First-principles data

At the DFT-LDA level, a bilayer of MoSSe (Se-Mo-S from the bottom) on MoSSe (S-Mo-Se from the bottom) in AbA BcB stacking (sites lettered from the bottom, anions in capitals) (remark: not checked against measurements) shows an interlayer distance between facing atomic planes of 3.105 angstrom, a change in electrostatic potential from the bottom vacuum to the top vacuum of -50.4 mV, an ω_shear (rigid layers) of 20.9 cm⁻¹, a LB mode frequency (rigid-layer approximation) of 31.8 cm⁻¹, a valence band splitting at the K point (top two bands) of 62 meV and an average electrostatic potential at the top-layer atoms relative to the bottom-layer atoms of -46.4 mV.
At the rev-vdW-DF2 level, double-layer α-In2Se3 with an AcBbA lower layer (4-fold side up) and a BcCaB upper layer (4-fold side down) (with -4% biaxial strain applied, stacking notation starts at the bottom, capitals mark anions) (remark: not checked against measurements; a layer's own planes slip at some shifts, so it may keep its form only by symmetry; sensitive to the choice of valence shells) shows an interlayer distance between facing atomic planes of 3.099 angstrom.
At the rev-vdW-DF2 level, a parallel bilayer of GaS in AbbA BccB stacking (sites lettered from the bottom, anions in capitals) (remark: not checked against measurements; sensitive to the choice of valence shells) shows an interlayer distance between facing atomic planes of 3.120 angstrom.
At the rev-vdW-DF2 level, a rhombohedral-stacked MoS2 bilayer in the AbA BcB configuration (with +1% biaxial strain applied, stacking notation starts at the bottom, capitals mark anions) (remark: not checked against measurements; sensitive to the choice of valence shells) shows an interlayer distance between facing atomic planes of 3.003 angstrom.